Computed values

formula	symmetry	case	theory	calculated bandgap [eV]
BiTl2Rb	Fm-3m	(001) biaxial strain, ε = +1.6%	DFT (PBE)	0.0
Al3As2Sb	P3m1	-	DFT (PBE)	0.7
MoSeTe	P-3m1	-	HSE06@PBE	0.8
Sn2GeSi3N8	Pm	+3.6% biaxial strain in the (001) plane	HSE06@PBE	3.0
ordered PbZr0.5Hf0.5O3	Pmm2	-	HSE06@PBE	3.2
HCoO2	Pnnm	-	HSE03	3.1
HfNb5N6	C2/m	-2.4% uniaxial strain along [100]	DFT (LDA)	0.0
HfSnSi2O8	Imm2	+1.6% equibiaxial strain in (001), other strain components zero	GLLB-SC	5.4